Formula & Case & Method & Remark & Result \\
\hline
vapor-phase conversion of Zn(C₂H₅)₂ and CH₃ into Zn(CH₃CH)(C₂H₅) and CH₄ by an abstraction mechanism & - & transition-state theory with Eckart tunneling on ωB97M-V//ωB97X-D3(BJ) & - & log10 of the reaction efficiency k/k_coll at 100 °C in the high-pressure limit -8.9; log10 of the reaction efficiency k/k_coll at 200 °C in the high-pressure limit -7.9; log10 of the reaction efficiency k/k_coll at 300 °C in the high-pressure limit -7.2; log10 of the reaction efficiency k/k_coll at 400 °C in the high-pressure limit -6.7 \\
amorphous In-Ga-Zn-O (In:Ga:Zn = 3:1:2) & O atom (bonded to 4 In; 3.24 Å from the defect) at interstitial H (charge +1; as a hydroxyl; nearest metals In at 2.6 Å, In at 2.6 Å, In at 2.7 Å, In at 3.1 Å and In at 3.3 Å) & LAK on r2SCAN geometries & such values missed their lab check; a learned potential made the glass & ¹⁷O quadrupolar coupling constant C_Q 1.62 MHz \\